First-principles data

Q: What does r2SCAN+rVV10 give for polar orthorhombic (Pca21) HfO2 with Sc on 6.25% of the cation sites and compensating vacancies on 1.56% of the O sites ((111) film at +2% biaxial strain, one quasi-random Hf30Sc2O63 cell, uniform polarization reversal with the polar and spacer layers swapping roles) (remark: another path to the same state is lower)?
A: The VTS per cation is 35.25 Å^3 and the theoretical Eg (at the transition state) is 4.21 eV.

Task: estimate the r2SCAN+rVV10 result for vacancy-compensated Eu-doped Pca2₁ HfO2, Eu on 6.25% of cation sites and vacancies on 1.56% of O sites (stress-free, one quasi-random Hf30Eu2O63 cell, uniform polarization reversal with oxygen crossing the cation planes, through Pbcm) (remark: 4f levels left out).
Answer: VTS per cation 32.90 Å^3 and theoretical Eg (at the transition state) 3.82 eV

Q: What does r2SCAN+rVV10 give for antipolar o-Hf0.5Zr0.5O2 (Pbca) with 9.38% of cation sites occupied by Y and 9.38% by V (stress-free, one quasi-random Hf13Zr13Y3V3O64 cell)?
A: The unit-cell volume per cation site is 33.12 Å^3.

Task: estimate the r2SCAN+rVV10 result for wz-GaN:Mg,Sn with 25% Mg and 25% Sn as percentages of all cation sites (stress-free, one quasi-random Ga24Mg12Sn12N48 cell, lowest unconstrained path found for polarization reversal in 48 formula units).
Answer: VTS per cation 25.68 Å^3, lattice parameter ratio c/a of the transition-state structure 1.632 and theoretical Eg (at the transition state) 0.78 eV